{"formula": "monoclinic FeNi₂", "sg": "C2/m, no. 12", "xc": "r2SCAN meta-GGA", "mean Bader charge on iron atoms [e]": 0.44, "mean Bader charge on nickel atoms [e]": -0.22}
{"formula": "orthorhombic Sr₂CaO₃", "sg": "Fddd, no. 70", "xc": "r2SCAN meta-GGA", "mean Bader charge on strontium atoms [e]": 1.52, "mean Bader charge on calcium atoms [e]": 1.54, "mean Bader charge on oxygen atoms [e]": -1.53}
{"formula": "BaYTe2", "sg": "R3m", "xc": "r²SCAN+rVV10", "mean Bader charge on barium atoms [e]": 1.20, "mean Bader charge on yttrium atoms [e]": 1.74, "mean Bader charge on tellurium atoms [e]": -1.47}
{"formula": "monoclinic AgAuTe", "sg": "C2/m, no. 12", "xc": "r²SCAN+rVV10", "mean Bader charge on silver atoms [e]": 0.22, "mean Bader charge on gold atoms [e]": -0.25, "mean Bader charge on tellurium atoms [e]": 0.03}